Calculated properties

When As1 Cu4 Sb1 [P4mm] (uniaxial strain ε = -1% along [100]) is calculated with PBEsol, the unit-cell parameter c is 5.966 Å, the mass per unit volume is 8.452 g/cm^3, the mean nearest-neighbour (NN) spacing is 2.507 Å, the smallest first-neighbour distance of arsenic is 2.528 Å, the largest As–ligand distance in the first coordination shell is 2.727 Å and the average lateral strain is 0.309 %.